Computed values

crystal  symmetry  system  method  substitution energy E_sub [eV]
TaW3Se5Te3  P3m1, no. 156  substitutional P impurity at the Se site (P_Se) (site 1 of 5), 1 in 15  r²SCAN+rVV10  1.14